DFT results

A (100) slab of ThCu₂Si₂ (I4/mmm) (6.1 Å film) was studied in DFT (LDA) (remark: doubtful: it includes the strain energy of another functional's geometry), where its surface energy equals 1.92 J/m².

Within MACE-MPA-0+D3(BJ) (machine-learned potential), a (110) slab of zinc oxide (F-43m) (8.1 Å film) is found to have a surface energy of 1.27 J/m².

Within MEAM (force field), the (100) surface of PtCu2 (I4/mmm) (5.5 Å film) is found to have a surface energy of 1.74 J/m².

A (100) slab of tetragonal cesium superoxide (6.7 Å film) was studied in DFT-r2SCAN (remark: doubtful: it includes the strain energy of another functional's geometry), where its surface energy equals 0.24 J/m².

The (010) surface of Na2MnCl4 (Pbam) (12.0 Å film) was studied in revPBE (remark: doubtful: it includes the strain energy of another functional's geometry), where its surface energy equals 0.23 J/m².

Within DFT-r2SCAN, the (11-20) surface of CoAgAl (P3m1) (7.0 Å film) (remark: doubtful: it includes the strain energy of another functional's geometry) is found to have a surface energy of 1.23 J/m².

Within PBE+D3(BJ), a (11-20) slab of Ga₂AlPAs₂ (P3m1) (4.0 Å film) (remark: doubtful: it includes the strain energy of another functional's geometry) is found to have a surface energy of 0.76 J/m².

The (001) surface of Pd4Se (P-421c) (11.3 Å film) was studied in DFT-r2SCAN (remark: doubtful: it includes the strain energy of another functional's geometry), where its surface energy equals 1.24 J/m².

Within PET-MAD-S 1.6 (machine-learned potential), a (11-20) slab of Ba₂HF₃ (R3m) (4.4 Å film) is found to have a surface energy of 0.46 J/m².

Within DFT (LDA), a (11-20) slab of Ga₃NAs₂ (P3m1) (3.7 Å film) is found to have a surface energy of 0.35 J/m².

A (111) slab of fluorite-type nickel disilicide (15.6 Å film) was studied in PET-MAD-S 1.6 (machine-learned potential), where its surface energy equals 1.26 J/m².

The (110) surface of DyLaCdZn (F-43m) (5.2 Å film) was studied in SevenNet-l3i5 (machine-learned potential), where its surface energy equals 0.43 J/m².

Within DFT-PBE, a (101) slab of dinickel boride (I4/mcm) (6.4 Å film) (remark: doubtful: it includes the strain energy of another functional's geometry) is found to have a surface energy of 2.24 J/m².

Within DFT-r2SCAN, a (111) slab of copper (4.2 Å film) (remark: doubtful: it includes the strain energy of another functional's geometry) is found to have a surface energy of 1.52 J/m². Measurements on Cu (Fm-3m) find a mean surface energy of 1.78 J/m².

A (10-10) slab of α-tantalum hemicarbide (13.4 Å film) was studied in rev-vdW-DF2 (remark: doubtful: it includes the strain energy of another functional's geometry), where its surface energy equals 4.05 J/m².

A (11-20) slab of Ga₂AlN₃ (P3m1) (6.4 Å film) was studied in WC (remark: doubtful: it includes the strain energy of another functional's geometry), where its surface energy equals 2.13 J/m².

A (110) slab of W₂AlSi₃ (P4mm) (6.9 Å film) was studied in PET-OMAD-S (machine-learned potential), where its surface energy equals 2.39 J/m².

Within DFT-PBE, a (11-20) slab of InAl₂Sb₃ (P3m1) (6.7 Å film) is found to have a surface energy of 0.48 J/m².

Within DFT-PBEsol, a (010) slab of dicopper tin trisulfide (Cc) (11.4 Å film) is found to have a surface energy of 0.50 J/m².

A (10-11) slab of AuAg₂ (P-3m1) (12.0 Å film) was studied in DFT-PBEsol, where its surface energy equals 1.20 J/m².

The (11-20) surface of GaAl2Sb3 (P3m1) (6.6 Å film) was studied in DFT (LDA) (remark: doubtful: it includes the strain energy of another functional's geometry), where its surface energy equals 0.73 J/m².

Within DFT-PBEsol, a (0001) slab of Li₃Ga₂ (R-3m) (13.8 Å film) is found to have a surface energy of 1.97 J/m².

A (11-20) slab of Sc₃C₂F (P-3m1) (9.9 Å film) was studied in DFT-PBEsol, where its surface energy equals 2.14 J/m².

The (100) surface of In (I4/mmm) (6.7 Å film) was studied in DFT-PBEsol, where its surface energy equals 0.49 J/m². When In (I4/mmm) is measured, the mean surface energy is 0.63 J/m² (generally measured just below melting point).